DFT results

HSE06 predicts that an Ag-for-Pd substitution in ScPdP [P31m] (1 in 9) (remark: doubtful: it includes the strain energy of another functional's geometry) has a substitution energy of 1.87 eV.
PBEsol predicts that a Ge-for-Si substitution in Nb5Si2P [Fmmm] (1 in 8) has a substitution energy of 0.65 eV.
r2SCAN predicts that the neutral Hg vacancy (site 1 of 2) in HgZn2S3 [R3] (24-atom cell, from the pure elements) has a formation energy of 2.87 eV.
MACE-MPA-0 (machine-learned potential) predicts that Fe4PdPt4 [I4/mmm] has a bulk modulus of 197 GPa.
HISS+SOC gives the (100) surface of SrAgAl2Si [Imm2] (8.4 Å film) a density of states within about 0.2 eV of the Fermi level of 0.342 states/eV per atom.
HSE06 gives the (110) facet of Hf2RhAu3 [P4mm] (9.8 Å film) a density of states within about 0.2 eV of the Fermi level of 0.319 states/eV per atom.
r2SCAN gives a Br-for-Cl substitution in Cs2NaFeCl6 (cesium sodium iron chloride) [I4/mmm] (1 in 18) a lattice constant a of 7.365 Å, a lattice constant c of 10.36 Å, a mean distance from the doped site to its nearest neighbour of 2.548 Å and a change in volume per atom of 1.031 %.
PBEsol gives ordered Ta0.5Nb0.5WCo6 [Fmm2] a magnetic moment of 0.30 μB per atom.
PBEsol gives the neutral Ga vacancy (site 3 of 3) in Y2PdCu3Ga4 [P-4m2] (30-atom cell, from the pure elements) a formation energy of 1.74 eV.
PBEsol gives the neutral Sc vacancy (site 2 of 2) in Sc2TiVO6 [R3] (40-atom cell) (remark: not the ground state; doubtful) a calculated widest gap near the Fermi level of 0.301 eV.
r2SCAN gives the (0001) facet of NiSe (nickel selenide) [P63/m] (5.6 Å film) a density of states within about 0.2 eV of the Fermi level of 1.080 states/eV per atom.
HSE06 predicts that K2GeSe3 [P-1] has a lattice constant a of 6.913 Å, a lattice constant b of 7.543 Å and a lattice constant c of 8.729 Å.
PBEsol predicts that the (001) facet of Sc6MnGa5 [Immm] (6.9 Å film) has a work function of 4.12 eV.
PBEsol gives K2LiAgTiS4 [P1] an onset of strong absorption (10 per μm) of 2.285 eV, a reflectance at 589 nm of 21.44 %, a refractive index at 589 nm of 2.657, an extinction coefficient at 589 nm of 0.395, a refractive index at 193 nm of 1.794 and an extinction coefficient at 193 nm of 1.260.
HSE06 gives a Fe-for-Cu substitution in Ti5CuSb2 [C2/c] (1 in 4) a substitution energy of 1.16 eV.
WC predicts that the (010) facet of Mg2ZnSi [Amm2] (9.7 Å film) has a calculated band gap of 0.00 eV.
PBEsol predicts that a Ni-for-Co substitution (8-fold site) in Fe2Co3 [I4/mmm] (1 in 15) has a substitution energy of 0.28 eV.
r2SCAN+SOC gives the neutral Pd vacancy in RhPd2In4 [I4/mmm] (28-atom cell) a density of states within about 0.4 eV of the Fermi level of 0.460 states/eV per atom.
PET-OMat-S (machine-learned potential) predicts that As substituting for Si (site 2 of 2) in Ca2AgSi3 [Fmmm] (1 in 12) has a substitution energy of -0.07 eV.
optPBE-vdW gives neutral interstitial Zr in ScZr4N [P-1] (36-atom cell, from the pure elements) (remark: doubtful: it includes the strain energy of another functional's geometry) a formation energy of 2.65 eV.
LDA predicts that TaWMoSe6 [Cm] has a calculated band gap of 0.00 eV.
r2SCAN gives the (11-20) facet of TlCoBiCl6 [P312] (13.4 Å film) an electron affinity of 4.74 eV.
HSE06+D3(BJ) gives a neutral Se vacancy (site 5 of 7) in Hf3Sn2S3Se7 [P3m1] (45-atom cell, from the pure elements) (remark: doubtful: it includes the strain energy of another functional's geometry) a formation energy of 1.71 eV.
r2SCAN gives ordered In0.5Sc0.5N [Pmc21] a lattice constant a of 3.555 Å, a lattice constant b of 6.127 Å, a lattice constant c of 5.514 Å, a density of 5.193 g/cm³, a mean distance to the nearest neighbour of 2.119 Å and a shortest distance between two atoms of 2.104 Å.